Computed values

Q: What does r²SCAN+rVV10 give for the band of the twist of NH2 bonded to Hf and N (mixed with the rock of NH2 bonded to Hf and N; bend of NH bonded to Hf and N; one mode per cell) at the reacting site after the step O-HfCl3* + N2H4 → O-HfCl2(NHNH2)* + HCl (earlier: HfCl4 binds at O-H and loses Cl as HCl) on SiO2(101) (α-cristobalite, 4.9 single silanols/nm²) (supercell cross-section 1.6 nm²) (remark: the product may have lower forms)?
A: The fraction of the band's vibrational character from the assigned motion is 46 %.

Task: estimate the r²SCAN+rVV10 result for the band of the wag of GeH2 bonded to two Si (mixed with the twist of GeH2 bonded to two Si; one mode per cell) at the reacting site before the step H* + H* → H2(g) (with one atom from each of two neighbouring top atoms that aren't dimerised (SiH-H and GeH-H); each site atom also has an outer H) on H-covered Si(001)-2×1 (2.4 nm² cell).
Answer: fraction of the band's vibrational character from the assigned motion 76 %